First-principles data

H interstitial in amorphous In-Sn-Zn-O (In:Sn:Zn = 4:1:1); DD-PBE0 (remark: a learned potential made the glass; not checked against measurements; some of its traps are shallow in r2SCAN, and may ionise in a larger cell); std. dev. of the charge-state transition level ε(+1/-1) over sites: 0.25 eV; site-to-site variation (standard deviation) of the +1/-1 level, after any energetically favourable hop at each charge: 0.26 eV
interstitial H in amorphous In-Sn-O with an In/Sn atomic ratio of 1/1; DD-PBE0 (remark: a learned potential made the glass; not checked against measurements; some of its traps are shallow in r2SCAN, and may ionise in a larger cell); std. dev. of the charge-state transition level ε(+1/-1) over sites: 0.24 eV; site-to-site variation (standard deviation) of the +1/-1 level, after any energetically favourable hop at each charge: 0.24 eV
H interstitial in amorphous Ga-Sn-Zn-O (Ga:Sn:Zn = 1:2:4); HSE06 (remark: a learned potential made the glass; not checked against measurements; the RPA puts such levels lower in energy); std. dev. of the charge-state transition level ε(+1/-1) over sites: 0.25 eV; site-to-site variation (standard deviation) of the +1/-1 level, after any energetically favourable hop at each charge: 0.25 eV; standard deviation of ε(+1/-1) across sites (hydride only for q = -1): 0.18 eV
H_O in a-InGeO (In:Ge = 5:1); HSE06 (remark: a learned potential made the glass; not checked against measurements; the RPA puts such levels lower in energy; some of its traps are shallow in r2SCAN, and may ionise in a larger cell); std. dev. of the charge-state transition level ε(+1/-1) over sites: 0.37 eV; site-to-site variation (standard deviation) of the +1/-1 level, after any energetically favourable hop at each charge: 0.34 eV